## cubic HfCuAg2 (space group Fm-3m, cubic)
DFT (r2SCAN) results
density: 11.33 g/cm³
E_compound − E_competing phases: 221 meV/atom
atomisation energy per atom: 3.88 eV atom⁻¹
density of states at the Fermi level: 0.64 per eV per atom

## triclinic CoGa2O5 (space group P-1, triclinic)
r2SCAN+U results
density: 5.68 g/cm³
E_compound − E_competing phases: 112 meV/atom

## trigonal Ag3As2 (space group P3, trigonal)
r2SCAN+rVV10 results
density: 8.20 g/cm³
E_compound − E_competing phases: 44 meV/atom
atomisation energy per atom: 3.08 eV atom⁻¹
density of states at the Fermi level: 0.24 per eV per atom

## hexagonal CdMoN2 (space group P63/mmc, hexagonal)
DFT (r2SCAN) results
density: 8.72 g/cm³
E_compound − E_competing phases: 155 meV/atom
atomisation energy per atom: 4.24 eV atom⁻¹
density of states at the Fermi level: 0.09 per eV per atom

## monoclinic PdGa2O3 (space group P21, monoclinic)
DFT (r2SCAN) results
density: 7.12 g/cm³
E_compound − E_competing phases: 60 meV/atom
atomisation energy per atom: 4.73 eV atom⁻¹
density of states at the Fermi level: 0.22 per eV per atom

## triclinic BaRh2Ge2As4 (space group P-1, triclinic)
DFT (r2SCAN) results
density: 6.52 g/cm³
E_compound − E_competing phases: 157 meV/atom
atomisation energy per atom: 4.07 eV atom⁻¹
density of states at the Fermi level: 0.28 per eV per atom

## rhombohedral BiNi3O6 (space group R-3, rhombohedral)
r2SCAN+U+rVV10 results
density: 7.52 g/cm³
E_compound − E_competing phases: 51 meV/atom

## monoclinic Ru3As2 (space group P2/m, monoclinic)
r2SCAN+rVV10 results
density: 9.90 g/cm³
E_compound − E_competing phases: 85 meV/atom
atomisation energy per atom: 5.44 eV atom⁻¹
density of states at the Fermi level: 0.41 per eV per atom

## monoclinic MgHg3O4 (space group C2, monoclinic)
r2SCAN+rVV10 results
density: 10.11 g/cm³
E_compound − E_competing phases: 63 meV/atom
atomisation energy per atom: 2.96 eV atom⁻¹

## rhombohedral SiTe2Se2 (space group R-3m, rhombohedral)
r2SCAN+rVV10 results
density: 5.43 g/cm³
E_compound − E_competing phases: 165 meV/atom
atomisation energy per atom: 3.18 eV atom⁻¹
density of states at the Fermi level: 0.33 per eV per atom

## orthorhombic YThCo3 (space group Immm, orthorhombic)
DFT (r2SCAN) results
density: 8.19 g/cm³
E_compound − E_competing phases: 60 meV/atom
atomisation energy per atom: 4.94 eV atom⁻¹
density of states at the Fermi level: 0.77 per eV per atom

## tetragonal Mn2FeZn (space group P4/mmm, tetragonal)
DFT (r2SCAN) results
density: 7.04 g/cm³
E_compound − E_competing phases: 90 meV/atom
atomisation energy per atom: 3.13 eV atom⁻¹
density of states at the Fermi level: 0.36 per eV per atom

## cubic CuMoS2 (space group F-43m, cubic)
r2SCAN+rVV10 results
density: 6.09 g/cm³
E_compound − E_competing phases: 247 meV/atom
atomisation energy per atom: 4.57 eV atom⁻¹

## AlPO4 (space group I41/amd)
DFT (r2SCAN) results
density: 3.82 g/cm³
E_compound − E_competing phases: 235 meV/atom
atomisation energy per atom: 5.68 eV atom⁻¹
experiment: AlPO4 (trigonal, P3121): density 2.56 g/cm³ (single crystal, 298 K)

## triclinic HoCoFeCl7 (space group P-1, triclinic)
r2SCAN+U+rVV10 results
density: 3.44 g/cm³
E_compound − E_competing phases: 77 meV/atom

## trigonal Pb2InGaTe5 (space group P3m1, trigonal)
r2SCAN+rVV10 results
density: 6.52 g/cm³
E_compound − E_competing phases: 72 meV/atom
atomisation energy per atom: 3.08 eV atom⁻¹
density of states at the Fermi level: 0.02 per eV per atom

## MgNi2H3 (space group Cmce)
r2SCANh results
density: 5.34 g/cm³
E_compound − E_competing phases: -29 meV/atom

## triclinic AlSi5B23 (space group P1, triclinic)
r2SCAN+rVV10 results
density: 2.44 g/cm³
atomisation energy per atom: 5.98 eV atom⁻¹

## PdSiTeO6 (space group P312)
DFT (r2SCAN) results
density: 6.06 g/cm³
E_compound − E_competing phases: 92 meV/atom
atomisation energy per atom: 4.58 eV atom⁻¹

## half-Heusler LaAuPb
DFT (r2SCAN) results
density: 10.30 g/cm³
atomisation energy per atom: 4.27 eV atom⁻¹
density of states at the Fermi level: 0.009 per eV per atom

## orthorhombic MgNiAl5 (space group Cmcm, orthorhombic)
DFT (r2SCAN) results
density: 3.19 g/cm³
E_compound − E_competing phases: 19 meV/atom
atomisation energy per atom: 3.70 eV atom⁻¹
density of states at the Fermi level: 0.29 per eV per atom

## Mo2O3 (space group Pbcn)
DFT (r2SCAN) results
density: 7.69 g/cm³
E_compound − E_competing phases: 115 meV/atom
atomisation energy per atom: 5.74 eV atom⁻¹

## monoclinic Mo3O8 (space group C2/m, monoclinic)
r2SCAN+U results
density: 4.00 g/cm³
E_compound − E_competing phases: 30 meV/atom

## monoclinic Nb2FeCo (space group P2/c, monoclinic)
DFT (r2SCAN) results
density: 8.46 g/cm³
E_compound − E_competing phases: 28 meV/atom
atomisation energy per atom: 5.65 eV atom⁻¹
density of states at the Fermi level: 0.80 per eV per atom

## monoclinic Fe8Ti3O18 (space group C2/m, monoclinic)
r2SCAN+U results
density: 4.06 g/cm³
E_compound − E_competing phases: 74 meV/atom

## AgGeSiTe4 (space group P2/c)
r2SCAN+rVV10 results
density: 5.51 g/cm³
E_compound − E_competing phases: 52 meV/atom
atomisation energy per atom: 3.17 eV atom⁻¹

## monoclinic Tc5RuSb (space group P21/m, monoclinic)
DFT (r2SCAN) results
density: 10.30 g/cm³
E_compound − E_competing phases: 69 meV/atom

## monoclinic Sn2MoO4 (space group P21/c, monoclinic)
HSE06+D3 results
density: 6.32 g/cm³

## orthorhombic Th2TcFe (space group Amm2, orthorhombic)
DFT (r2SCAN) results
density: 11.11 g/cm³
E_compound − E_competing phases: 174 meV/atom
atomisation energy per atom: 5.67 eV atom⁻¹
density of states at the Fermi level: 0.79 per eV per atom

## orthorhombic La2Cr2B3 (space group Pmma, orthorhombic)
DFT (r2SCAN) results
density: 5.16 g/cm³
E_compound − E_competing phases: 409 meV/atom
atomisation energy per atom: 4.72 eV atom⁻¹
density of states at the Fermi level: 0.37 per eV per atom

## Sr2ZnTl2Sn (space group P3m1)
DFT (r2SCAN) results
density: 7.26 g/cm³
atomisation energy per atom: 2.53 eV atom⁻¹
density of states at the Fermi level: 0.157 per eV per atom

## Sc2SnO5 (space group P-1), no spin
DFT (r2SCAN) results
density: 5.11 g/cm³
atomisation energy per atom: 6.25 eV atom⁻¹